First-principles data

We ran r2SCAN on the substitutional-interstitial Mn-H pair (Mn on the Cu site) in copper (Cu) (Fm-3m) (108-site supercell, 1.93 Å apart, sharing 4 host neighbours, H beside 5 Cu) (remark: not checked against measurements) and found that its binding energy (positive if they attract) is 0.013 eV.